Relaxed structures from a DFT study of these cases, among others:
- the reaction 1/2 Cl2(g) → Cl(surface) on initially bare β-Si3N4(10-10), after adsorbing 1.5 Cl per nm²
- the reaction Cl(g) → Cl(surface) on initially bare β-Si3N4(10-10), after adsorbing 1.5 Cl per nm²
- the reaction HCl(g) → Cl(surface) + 1/2 H2(g) on initially bare β-Si3N4(10-10), after adsorbing 1.5 Cl per nm²
- the reaction 1/2 Cl2(g) → Cl(surface) on initially bare β-Si3N4(10-10), after adsorbing 3.0 Cl per nm²
- the reaction Cl(g) → Cl(surface) on initially bare β-Si3N4(10-10), after adsorbing 3.0 Cl per nm²
- the reaction HCl(g) → Cl(surface) + 1/2 H2(g) on initially bare β-Si3N4(10-10), after adsorbing 3.0 Cl per nm²
- the reaction 1/2 Cl2(g) → Cl(surface) on initially bare β-Si3N4(10-10), after adsorbing 4.5 Cl per nm²
- the reaction Cl(g) → Cl(surface) on initially bare β-Si3N4(10-10), after adsorbing 4.5 Cl per nm²

They can include metastable forms and reference structures, such as a clean host or a free molecule. Learned potentials proposed many of the starting structures, and made any amorphous part.

The starting surface (H12N48Si36), relaxed in r2SCAN+rVV10 with the first 48 atoms held:
96
Lattice="11.5584 0 0 -1.5723 11.451 0 0 0 26" pbc="T T F"
H 10.957 0.417 2
H 8.768 2.325 2
H 6.58 4.234 2
H 4.391 6.142 2
H 2.203 8.051 2
H 0.014 9.96 2
H 4.838 0.961 3.159
H 2.649 2.869 3.159
H 0.461 4.778 3.159
H 9.831 6.686 3.159
H 7.642 8.595 3.159
H 5.454 10.504 3.159
Si 10.872 0.317 3.477
Si 8.683 2.225 3.477
Si 6.495 4.134 3.477
Si 4.306 6.042 3.477
Si 2.118 7.951 3.477
Si -0.071 9.859 3.477
N 5.232 0.477 3.955
N 9.247 0.663 3.975
N 3.044 2.386 3.955
N 7.058 2.571 3.975
N 0.855 4.294 3.955
N 4.87 4.48 3.975
N 10.225 6.203 3.955
N 2.681 6.388 3.975
N 8.037 8.111 3.955
N 0.493 8.297 3.975
N 5.848 10.02 3.955
N 9.863 10.205 3.975
N 0.355 1.511 4.179
N 9.725 3.42 4.179
N 7.536 5.328 4.179
N 5.348 7.237 4.179
N 3.159 9.145 4.179
N 0.971 11.054 4.179
Si 1.998 1.187 4.629
Si -0.191 3.095 4.629
Si 9.18 5.003 4.629
Si 6.991 6.912 4.629
Si 4.803 8.82 4.629
Si 2.614 10.729 4.629
Si 6.138 1.516 4.997
Si 3.95 3.425 4.997
Si 1.761 5.333 4.997
Si -0.427 7.242 4.997
Si 8.943 9.15 4.997
Si 6.754 11.059 4.997
N 7.275 0.605 5.902
N 5.066 2.518 5.904
N 2.897 4.422 5.902
N 0.689 6.335 5.904
N 10.079 8.239 5.902
N 7.871 10.152 5.904
N -0.037 3.245 6.36
N 7.144 7.062 6.36
N 2.768 10.879 6.36
N 1.971 1.134 6.472
N 9.152 4.95 6.473
N 4.777 8.769 6.472
Si 3.468 0.561 7.4
Si 1.199 2.538 7.4
Si 10.649 4.377 7.4
Si 8.38 6.355 7.4
Si 6.273 8.195 7.399
Si 4.004 10.172 7.4
Si 7.387 0.758 7.649
Si 3.009 4.575 7.649
Si 10.191 8.392 7.648
Si 5.218 2.646 7.651
Si 0.841 6.464 7.651
Si 8.023 10.28 7.651
Si 8.085 3.732 7.825
Si 3.707 7.548 7.827
Si -0.669 11.366 7.825
N 6.978 2.476 7.865
N 2.6 6.292 7.866
N 9.782 10.11 7.865
N 9.103 0.492 8.011
N 4.725 4.31 8.011
N 0.349 8.127 8.01
Si 10.162 1.695 8.31
Si 5.785 5.512 8.31
Si 1.408 9.33 8.309
N 0.221 1.37 8.362
N 4.272 1.553 8.379
N 9.62 3.252 8.36
N 2.07 3.475 8.376
N 7.402 5.187 8.362
N -0.107 5.371 8.379
N 5.243 7.07 8.36
N 9.254 7.29 8.376
N 3.025 9.004 8.362
N 7.079 9.185 8.379
N 0.866 10.887 8.36
N 4.878 11.106 8.375

The surface at one coverage (Cl2H12N48Si36), relaxed in r2SCAN+rVV10 with the first 48 atoms held:
98
Lattice="11.5584 0 0 -1.5723 11.451 0 0 0 26" pbc="T T F"
H 10.957 0.417 2
H 8.768 2.325 2
H 6.58 4.234 2
H 4.391 6.142 2
H 2.203 8.051 2
H 0.014 9.96 2
H 4.838 0.961 3.159
H 2.649 2.869 3.159
H 0.461 4.778 3.159
H 9.831 6.686 3.159
H 7.642 8.595 3.159
H 5.454 10.504 3.159
Si 10.872 0.317 3.477
Si 8.683 2.225 3.477
Si 6.495 4.134 3.477
Si 4.306 6.042 3.477
Si 2.118 7.951 3.477
Si -0.071 9.859 3.477
N 5.232 0.477 3.955
N 9.247 0.663 3.975
N 3.044 2.386 3.955
N 7.058 2.571 3.975
N 0.855 4.294 3.955
N 4.87 4.48 3.975
N 10.225 6.203 3.955
N 2.681 6.388 3.975
N 8.037 8.111 3.955
N 0.493 8.297 3.975
N 5.848 10.02 3.955
N 9.863 10.205 3.975
N 0.355 1.511 4.179
N 9.725 3.42 4.179
N 7.536 5.328 4.179
N 5.348 7.237 4.179
N 3.159 9.145 4.179
N 0.971 11.054 4.179
Si 1.998 1.187 4.629
Si -0.191 3.095 4.629
Si 9.18 5.003 4.629
Si 6.991 6.912 4.629
Si 4.803 8.82 4.629
Si 2.614 10.729 4.629
Si 6.138 1.516 4.997
Si 3.95 3.425 4.997
Si 1.761 5.333 4.997
Si -0.427 7.242 4.997
Si 8.943 9.15 4.997
Si 6.754 11.059 4.997
N 7.263 0.608 5.94
N 5.074 2.514 5.945
N 2.889 4.424 5.94
N 0.697 6.334 5.94
N 10.067 8.239 5.945
N 7.882 10.149 5.94
N -0.091 3.182 6.342
N 4.902 8.907 6.342
N 2.072 1.258 6.377
N 9.265 5.064 6.377
N 7.065 6.983 6.377
N 2.7 10.79 6.377
Si 3.32 0.469 7.33
Si 1.075 2.363 7.326
Si 10.493 4.228 7.326
Si 8.313 6.195 7.33
Si 6.068 8.088 7.326
Si 3.928 9.954 7.326
Si 7.345 0.617 7.695
Si 5.086 2.517 7.706
Si 2.897 4.498 7.695
Si 0.78 6.343 7.695
Si 10.079 8.242 7.706
Si 7.89 10.223 7.695
N 9.015 0.394 8.12
N 6.792 2.25 8.118
N 4.591 4.169 8.117
N 2.449 6.119 8.12
N 0.226 7.976 8.118
N 9.584 9.895 8.117
Si 7.887 3.466 8.205
Si 5.659 5.409 8.205
Si 1.322 9.192 8.205
Si -0.906 11.135 8.205
N 0.101 1.229 8.299
N 9.495 3.115 8.299
N 7.282 5.02 8.256
N 5.094 6.954 8.299
N 2.93 8.841 8.299
N 0.717 10.746 8.256
N 4.123 1.399 8.399
N 1.864 3.386 8.375
N -0.164 5.154 8.373
N 9.116 7.124 8.399
N 6.857 9.112 8.375
N 4.829 10.88 8.373
Si 10.033 1.55 8.814
Si 3.468 7.275 8.814
Cl 9.979 1.48 10.848
Cl 3.413 7.206 10.848

The surface at one coverage (Cl4H12N48Si36), relaxed in r2SCAN+rVV10 with the first 48 atoms held:
100
Lattice="11.5584 0 0 -1.5723 11.451 0 0 0 26" pbc="T T F"
H 10.957 0.417 2
H 8.768 2.325 2
H 6.58 4.234 2
H 4.391 6.142 2
H 2.203 8.051 2
H 0.014 9.96 2
H 4.838 0.961 3.159
H 2.649 2.869 3.159
H 0.461 4.778 3.159
H 9.831 6.686 3.159
H 7.642 8.595 3.159
H 5.454 10.504 3.159
Si 10.872 0.317 3.477
Si 8.683 2.225 3.477
Si 6.495 4.134 3.477
Si 4.306 6.042 3.477
Si 2.118 7.951 3.477
Si -0.071 9.859 3.477
N 5.232 0.477 3.955
N 9.247 0.663 3.975
N 3.044 2.386 3.955
N 7.058 2.571 3.975
N 0.855 4.294 3.955
N 4.87 4.48 3.975
N 10.225 6.203 3.955
N 2.681 6.388 3.975
N 8.037 8.111 3.955
N 0.493 8.297 3.975
N 5.848 10.02 3.955
N 9.863 10.205 3.975
N 0.355 1.511 4.179
N 9.725 3.42 4.179
N 7.536 5.328 4.179
N 5.348 7.237 4.179
N 3.159 9.145 4.179
N 0.971 11.054 4.179
Si 1.998 1.187 4.629
Si -0.191 3.095 4.629
Si 9.18 5.003 4.629
Si 6.991 6.912 4.629
Si 4.803 8.82 4.629
Si 2.614 10.729 4.629
Si 6.138 1.516 4.997
Si 3.95 3.425 4.997
Si 1.761 5.333 4.997
Si -0.427 7.242 4.997
Si 8.943 9.15 4.997
Si 6.754 11.059 4.997
N 5.07 2.506 5.944
N 2.887 4.425 5.934
N 10.063 8.232 5.944
N 7.88 10.15 5.934
N 7.26 0.606 5.958
N 0.695 6.331 5.958
N 1.968 1.139 6.322
N 6.961 6.865 6.322
N -0.029 3.197 6.386
N 9.273 5.131 6.386
N 4.964 8.922 6.386
N 2.707 10.856 6.386
Si 3.186 0.424 7.285
Si 1.052 2.208 7.323
Si 10.457 4.213 7.348
Si 8.18 6.15 7.285
Si 6.045 7.934 7.323
Si 3.891 9.938 7.348
Si 7.262 0.547 7.732
Si 5.064 2.648 7.678
Si 3.024 4.46 7.67
Si 0.696 6.272 7.732
Si 10.057 8.373 7.678
Si 8.017 10.185 7.67
N 9.41 3.014 8.148
N 4.684 4.265 8.098
N 2.844 8.739 8.148
N 9.677 9.991 8.098
N 8.948 0.256 8.183
N 3.62 1.845 8.234
N 6.694 2.212 8.178
N 2.43 2.892 8.211
Si 7.815 3.438 8.25
N 2.383 5.981 8.183
N 8.613 7.571 8.234
N 0.129 7.937 8.178
N 7.423 8.617 8.211
Si 1.25 9.163 8.25
N 7.317 5.026 8.328
N 0.751 10.751 8.328
N 0.09 1.233 8.426
N -0.319 5.178 8.405
N 5.083 6.959 8.426
N 4.674 10.903 8.405
Si 9.972 1.503 8.795
Si 3.407 7.229 8.794
Si 5.688 5.394 8.862
Si -0.877 11.12 8.862
Cl 9.671 1.65 10.811
Cl 3.105 7.375 10.811
Cl 5.724 5.1 10.875
Cl -0.841 10.826 10.875

The surface at one coverage (Cl6H12N48Si36), relaxed in r2SCAN+rVV10 with the first 48 atoms held:
102
Lattice="11.5584 0 0 -1.5723 11.451 0 0 0 26" pbc="T T F"
H 10.957 0.417 2
H 8.768 2.325 2
H 6.58 4.234 2
H 4.391 6.142 2
H 2.203 8.051 2
H 0.014 9.96 2
H 4.838 0.961 3.159
H 2.649 2.869 3.159
H 0.461 4.778 3.159
H 9.831 6.686 3.159
H 7.642 8.595 3.159
H 5.454 10.504 3.159
Si 10.872 0.317 3.477
Si 8.683 2.225 3.477
Si 6.495 4.134 3.477
Si 4.306 6.042 3.477
Si 2.118 7.951 3.477
Si -0.071 9.859 3.477
N 5.232 0.477 3.955
N 9.247 0.663 3.975
N 3.044 2.386 3.955
N 7.058 2.571 3.975
N 0.855 4.294 3.955
N 4.87 4.48 3.975
N 10.225 6.203 3.955
N 2.681 6.388 3.975
N 8.037 8.111 3.955
N 0.493 8.297 3.975
N 5.848 10.02 3.955
N 9.863 10.205 3.975
N 0.355 1.511 4.179
N 9.725 3.42 4.179
N 7.536 5.328 4.179
N 5.348 7.237 4.179
N 3.159 9.145 4.179
N 0.971 11.054 4.179
Si 1.998 1.187 4.629
Si -0.191 3.095 4.629
Si 9.18 5.003 4.629
Si 6.991 6.912 4.629
Si 4.803 8.82 4.629
Si 2.614 10.729 4.629
Si 6.138 1.516 4.997
Si 3.95 3.425 4.997
Si 1.761 5.333 4.997
Si -0.427 7.242 4.997
Si 8.943 9.15 4.997
Si 6.754 11.059 4.997
N 7.262 0.597 5.94
N 5.062 2.508 5.941
N 2.885 4.414 5.94
N 0.685 6.325 5.941
N 10.066 8.231 5.94
N 7.867 10.142 5.941
N 1.942 1.099 6.301
N 9.124 4.916 6.301
N 4.747 8.733 6.301
N -0.04 3.245 6.47
N 7.141 7.062 6.47
N 2.764 10.879 6.47
Si 3.085 0.333 7.321
Si 1.022 2.129 7.319
Si 10.267 4.15 7.321
Si 8.204 5.946 7.319
Si 5.89 7.967 7.321
Si 3.827 9.763 7.319
Si 7.358 0.574 7.684
Si 5.041 2.595 7.686
Si 2.981 4.391 7.684
Si 0.664 6.412 7.686
Si 10.162 8.208 7.684
Si 7.846 10.229 7.686
N 8.996 0.373 8.212
N 3.577 1.779 8.211
N 6.624 2.07 8.172
N 2.382 2.821 8.204
N 4.619 4.19 8.212
N 10.758 5.596 8.211
N 2.247 5.887 8.172
N 9.564 6.638 8.204
N 0.242 8.007 8.212
N 6.381 9.413 8.211
N 9.428 9.704 8.171
N 5.187 10.455 8.204
N 0.051 1.092 8.312
N 9.366 3.052 8.314
N 7.233 4.909 8.312
N 4.989 6.869 8.314
N 2.856 8.726 8.312
N 0.612 10.686 8.314
Si 7.719 3.316 8.805
Si 3.342 7.133 8.805
Si -1.035 10.95 8.805
Si 10.04 1.559 8.866
Si 5.663 5.376 8.866
Si 1.286 9.193 8.866
Cl 7.464 3.017 10.795
Cl 3.087 6.834 10.795
Cl -1.29 10.651 10.795
Cl 10.238 1.78 10.882
Cl 5.86 5.596 10.882
Cl 1.484 9.413 10.882

The surface at one coverage (Cl6H12N48Si36), relaxed in r2SCAN+rVV10 with the first 48 atoms held:
102
Lattice="11.5584 0 0 -1.5723 11.451 0 0 0 26" pbc="T T F"
H 10.957 0.417 2
H 8.768 2.325 2
H 6.58 4.234 2
H 4.391 6.142 2
H 2.203 8.051 2
H 0.014 9.96 2
H 4.838 0.961 3.159
H 2.649 2.869 3.159
H 0.461 4.778 3.159
H 9.831 6.686 3.159
H 7.642 8.595 3.159
H 5.454 10.504 3.159
Si 10.872 0.317 3.477
Si 8.683 2.225 3.477
Si 6.495 4.134 3.477
Si 4.306 6.042 3.477
Si 2.118 7.951 3.477
Si -0.071 9.859 3.477
N 5.232 0.477 3.955
N 9.247 0.663 3.975
N 3.044 2.386 3.955
N 7.058 2.571 3.975
N 0.855 4.294 3.955
N 4.87 4.48 3.975
N 10.225 6.203 3.955
N 2.681 6.388 3.975
N 8.037 8.111 3.955
N 0.493 8.297 3.975
N 5.848 10.02 3.955
N 9.863 10.205 3.975
N 0.355 1.511 4.179
N 9.725 3.42 4.179
N 7.536 5.328 4.179
N 5.348 7.237 4.179
N 3.159 9.145 4.179
N 0.971 11.054 4.179
Si 1.998 1.187 4.629
Si -0.191 3.095 4.629
Si 9.18 5.003 4.629
Si 6.991 6.912 4.629
Si 4.803 8.82 4.629
Si 2.614 10.729 4.629
Si 6.138 1.516 4.997
Si 3.95 3.425 4.997
Si 1.761 5.333 4.997
Si -0.427 7.242 4.997
Si 8.943 9.15 4.997
Si 6.754 11.059 4.997
N 7.264 0.617 5.942
N 5.067 2.5 5.945
N 2.876 4.417 5.945
N 0.708 6.334 5.942
N 10.055 8.245 5.949
N 7.89 10.141 5.949
N 1.96 1.118 6.32
N 6.944 6.834 6.32
N -0.051 3.195 6.382
N 9.28 5.131 6.394
N 4.941 8.918 6.394
N 2.717 10.859 6.383
Si 3.154 0.338 7.275
Si 1.02 2.196 7.274
Si 8.137 6.061 7.281
Si 6.012 7.911 7.279
Si 10.438 4.204 7.406
Si 3.86 9.941 7.406
Si 7.279 0.631 7.721
Si 5.207 2.74 7.652
Si 3.1 4.576 7.652
Si 0.73 6.342 7.721
Si 10.187 8.473 7.663
Si 8.103 10.29 7.663
N 4.751 4.343 8.009
N 8.982 0.319 8.106
N 3.604 1.958 8.099
N 2.555 2.872 8.094
N 8.593 7.679 8.094
N 0.189 7.987 8.103
N 7.545 8.593 8.088
N 6.763 2.289 8.214
N 2.444 6.056 8.218
N 9.734 10.056 8.202
N 9.442 3.064 8.313
N 2.859 8.804 8.312
N 0.125 1.293 8.422
N -0.24 5.188 8.374
N 0.8 10.784 8.421
N 4.707 10.953 8.375
N 7.356 5.086 8.459
N 5.147 7.013 8.459
Si 10.005 1.527 8.821
Si 1.26 9.154 8.819
Si 7.875 3.473 8.888
Si 5.717 5.438 8.895
Si 3.477 7.31 8.89
Si -0.791 11.229 8.961
Cl 9.744 1.115 10.797
Cl 5.34 5.001 10.835
Cl 0.893 8.828 10.794
Cl 7.945 3.504 10.92
Cl 3.511 7.386 10.922
Cl -0.615 11.423 10.975

The surface at one coverage (Cl8H12N48Si36), relaxed in r2SCAN+rVV10 with the first 48 atoms held:
104
Lattice="11.5584 0 0 -1.5723 11.451 0 0 0 26" pbc="T T F"
H 10.957 0.417 2
H 8.768 2.325 2
H 6.58 4.234 2
H 4.391 6.142 2
H 2.203 8.051 2
H 0.014 9.96 2
H 4.838 0.961 3.159
H 2.649 2.869 3.159
H 0.461 4.778 3.159
H 9.831 6.686 3.159
H 7.642 8.595 3.159
H 5.454 10.504 3.159
Si 10.872 0.317 3.477
Si 8.683 2.225 3.477
Si 6.495 4.134 3.477
Si 4.306 6.042 3.477
Si 2.118 7.951 3.477
Si -0.071 9.859 3.477
N 5.232 0.477 3.955
N 9.247 0.663 3.975
N 3.044 2.386 3.955
N 7.058 2.571 3.975
N 0.855 4.294 3.955
N 4.87 4.48 3.975
N 10.225 6.203 3.955
N 2.681 6.388 3.975
N 8.037 8.111 3.955
N 0.493 8.297 3.975
N 5.848 10.02 3.955
N 9.863 10.205 3.975
N 0.355 1.511 4.179
N 9.725 3.42 4.179
N 7.536 5.328 4.179
N 5.348 7.237 4.179
N 3.159 9.145 4.179
N 0.971 11.054 4.179
Si 1.998 1.187 4.629
Si -0.191 3.095 4.629
Si 9.18 5.003 4.629
Si 6.991 6.912 4.629
Si 4.803 8.82 4.629
Si 2.614 10.729 4.629
Si 6.138 1.516 4.997
Si 3.95 3.425 4.997
Si 1.761 5.333 4.997
Si -0.427 7.242 4.997
Si 8.943 9.15 4.997
Si 6.754 11.059 4.997
N 7.269 0.598 5.932
N 5.068 2.522 5.932
N 0.7 6.34 5.939
N 10.079 8.248 5.938
N 2.866 4.39 5.957
N 7.85 10.124 5.957
N 9.147 4.94 6.319
N 2.595 10.681 6.314
N 2.143 1.299 6.386
N -0.082 3.226 6.4
N 7.132 7.016 6.401
N 4.919 8.957 6.386
Si 3.259 0.306 7.303
Si 0.978 2.194 7.322
Si 10.336 4.204 7.319
Si 8.249 6.019 7.317
Si 5.961 7.928 7.323
Si 3.783 9.934 7.306
Si 7.3 0.762 7.668
Si 5.235 2.563 7.667
Si 2.972 4.492 7.68
Si 0.73 6.497 7.683
Si 10.238 8.284 7.682
Si 7.945 10.235 7.68
N 6.896 2.383 8.032
N 2.339 6.036 8.127
N 9.561 9.815 8.128
N 8.914 0.337 8.21
N 4.636 0.991 8.196
N 4.593 4.102 8.211
N -0.733 5.668 8.2
N 9.629 6.714 8.19
N 0.327 8.104 8.208
N 4.263 11.395 8.205
N 0.044 1.122 8.309
N 1.927 3.257 8.31
N 5.021 6.862 8.309
N 2.956 8.83 8.348
N 6.869 9.027 8.31
N 0.701 10.795 8.347
N 9.515 3.13 8.408
N 7.293 5.067 8.408
Si 3.401 7.235 8.811
Si -0.941 11.02 8.811
Si 10.011 1.541 8.871
Si 7.879 3.497 8.856
Si 5.649 5.343 8.871
Si 1.373 9.292 8.901
Cl 1.872 3.181 10.035
Cl 6.836 8.934 10.035
Cl 7.583 3.151 10.832
Cl 3.067 6.956 10.794
Cl -1.164 10.644 10.793
Cl 10.075 1.503 10.898
Cl 5.611 5.394 10.899
Cl 1.635 9.584 10.905

The surface at one coverage (Cl12H12N48Si36), relaxed in r2SCAN+rVV10 with the first 48 atoms held:
108
Lattice="11.5584 0 0 -1.5723 11.451 0 0 0 26" pbc="T T F"
H 10.957 0.417 2
H 8.768 2.325 2
H 6.58 4.234 2
H 4.391 6.142 2
H 2.203 8.051 2
H 0.014 9.96 2
H 4.838 0.961 3.159
H 2.649 2.869 3.159
H 0.461 4.778 3.159
H 9.831 6.686 3.159
H 7.642 8.595 3.159
H 5.454 10.504 3.159
Si 10.872 0.317 3.477
Si 8.683 2.225 3.477
Si 6.495 4.134 3.477
Si 4.306 6.042 3.477
Si 2.118 7.951 3.477
Si -0.071 9.859 3.477
N 5.232 0.477 3.955
N 9.247 0.663 3.975
N 3.044 2.386 3.955
N 7.058 2.571 3.975
N 0.855 4.294 3.955
N 4.87 4.48 3.975
N 10.225 6.203 3.955
N 2.681 6.388 3.975
N 8.037 8.111 3.955
N 0.493 8.297 3.975
N 5.848 10.02 3.955
N 9.863 10.205 3.975
N 0.355 1.511 4.179
N 9.725 3.42 4.179
N 7.536 5.328 4.179
N 5.348 7.237 4.179
N 3.159 9.145 4.179
N 0.971 11.054 4.179
Si 1.998 1.187 4.629
Si -0.191 3.095 4.629
Si 9.18 5.003 4.629
Si 6.991 6.912 4.629
Si 4.803 8.82 4.629
Si 2.614 10.729 4.629
Si 6.138 1.516 4.997
Si 3.95 3.425 4.997
Si 1.761 5.333 4.997
Si -0.427 7.242 4.997
Si 8.943 9.15 4.997
Si 6.754 11.059 4.997
N 7.254 0.589 5.947
N 5.059 2.51 5.943
N 2.877 4.406 5.947
N 0.682 6.327 5.943
N 10.058 8.223 5.947
N 7.863 10.144 5.943
N 2.128 1.287 6.355
N -0.064 3.194 6.358
N 9.309 5.104 6.355
N 7.118 7.011 6.358
N 4.933 8.921 6.355
N 2.741 10.828 6.358
Si 3.248 0.371 7.309
Si 1.059 2.274 7.306
Si 10.429 4.188 7.309
Si 8.241 6.091 7.306
Si 6.052 8.005 7.309
Si 3.864 9.908 7.306
Si 7.419 0.766 7.667
Si 5.227 2.69 7.66
Si 3.042 4.583 7.667
Si 0.85 6.507 7.66
Si 10.224 8.4 7.667
Si 8.031 10.324 7.66
N 6.868 2.349 8.052
N 2.491 6.166 8.052
N 9.673 9.983 8.052
N 9.058 0.446 8.17
N 4.681 4.263 8.169
N 0.304 8.08 8.169
N 4.169 1.478 8.269
N 1.978 3.374 8.278
N -0.208 5.295 8.269
N 9.159 7.191 8.278
N 6.973 9.112 8.269
N 4.782 11.008 8.278
N 0.16 1.246 8.358
N 9.523 3.172 8.366
N 7.342 5.063 8.358
N 5.146 6.989 8.366
N 2.965 8.88 8.358
N 0.769 10.806 8.366
Si 7.891 3.497 8.823
Si 3.514 7.314 8.823
Si -0.863 11.131 8.823
Si 10.115 1.632 8.88
Si 5.738 5.449 8.88
Si 1.361 9.266 8.88
Cl 4.452 1.122 9.93
Cl 2.223 2.984 9.939
Cl 0.075 4.939 9.93
Cl 9.404 6.801 9.939
Cl 7.256 8.756 9.93
Cl 5.028 10.618 9.939
Cl 7.595 3.132 10.795
Cl 3.218 6.949 10.795
Cl -1.159 10.765 10.795
Cl 10.172 1.669 10.911
Cl 5.795 5.486 10.911
Cl 1.418 9.303 10.911

The surface at one coverage (Cl18H12N48Si36), relaxed in r2SCAN+rVV10 with the first 48 atoms held:
114
Lattice="11.5584 0 0 -1.5723 11.451 0 0 0 26" pbc="T T F"
H 10.957 0.417 2
H 8.768 2.325 2
H 6.58 4.234 2
H 4.391 6.142 2
H 2.203 8.051 2
H 0.014 9.96 2
H 4.838 0.961 3.159
H 2.649 2.869 3.159
H 0.461 4.778 3.159
H 9.831 6.686 3.159
H 7.642 8.595 3.159
H 5.454 10.504 3.159
Si 10.872 0.317 3.477
Si 8.683 2.225 3.477
Si 6.495 4.134 3.477
Si 4.306 6.042 3.477
Si 2.118 7.951 3.477
Si -0.071 9.859 3.477
N 5.232 0.477 3.955
N 9.247 0.663 3.975
N 3.044 2.386 3.955
N 7.058 2.571 3.975
N 0.855 4.294 3.955
N 4.87 4.48 3.975
N 10.225 6.203 3.955
N 2.681 6.388 3.975
N 8.037 8.111 3.955
N 0.493 8.297 3.975
N 5.848 10.02 3.955
N 9.863 10.205 3.975
N 0.355 1.511 4.179
N 9.725 3.42 4.179
N 7.536 5.328 4.179
N 5.348 7.237 4.179
N 3.159 9.145 4.179
N 0.971 11.054 4.179
Si 1.998 1.187 4.629
Si -0.191 3.095 4.629
Si 9.18 5.003 4.629
Si 6.991 6.912 4.629
Si 4.803 8.82 4.629
Si 2.614 10.729 4.629
Si 6.138 1.516 4.997
Si 3.95 3.425 4.997
Si 1.761 5.333 4.997
Si -0.427 7.242 4.997
Si 8.943 9.15 4.997
Si 6.754 11.059 4.997
N 7.791 10.043 5.795
N 7.204 0.593 5.919
N 5.106 2.535 5.933
N 2.691 4.192 5.895
N 0.684 6.336 5.887
N 10.119 8.265 5.94
N 2.272 1.472 6.382
N 0.072 3.345 6.401
N 9.3 5.039 6.402
N 7.125 6.984 6.432
N 4.929 8.924 6.437
N 2.797 10.879 6.417
Si 1.736 3.096 6.869
Si 3.354 0.531 7.32
Si 3.849 9.873 7.332
Cl 9.686 0.834 7.43
Si 7.751 1.136 7.407
Si 10.52 4.219 7.412
Si 8.298 6.114 7.381
Si 6.168 8.088 7.388
Si 5.519 3.064 7.52
Si 1.018 6.766 7.491
Cl 2.968 6.445 7.569
Si -1.115 8.69 7.586
N 7.173 2.634 7.91
N 0.575 8.325 7.94
N 5.009 4.484 8.044
N 9.604 7.202 8.236
N 10.021 10.116 8.221
N 4.419 1.689 8.275
N -0.16 5.664 8.259
N 10.172 6.075 8.485
N 1.027 11.079 8.534
Cl 7.361 9.231 8.56
N 7.553 5.3 8.689
N 5.349 7.24 8.71
N 3.164 9.185 8.746
Cl 5.115 11.245 8.721
Si -0.697 11.396 8.701
N 9.806 3.383 8.76
Cl 2.097 3.685 8.778
Si 1.434 9.442 8.947
Si 8.108 3.686 8.998
Si 5.815 5.564 8.979
N 0.443 1.441 9.072
N 4.309 1.686 9.524
Si 4.178 8.051 9.704
Si 10.749 2.246 9.786
N 4.259 1.734 10.638
Cl 9.565 0.771 10.663
Cl 2.764 6.911 10.661
Cl 0.665 9.304 10.84
Cl 7.613 3.157 10.895
Cl 5.412 5.3 10.985
N 4.998 8.967 10.954
N -0.238 3.231 11.129
Cl 10.685 4.829 11.383
Cl 7.772 7.628 11.477
Cl 3.838 10.062 11.698
Si 6.15 8.584 12.216
Cl 1.354 0.893 12.3
Si 0.705 2.806 12.501
Cl 2.322 4.025 12.645
Cl 6.798 10.292 13.082
Cl 5.268 7.471 13.664
Cl -0.37 2.942 14.212
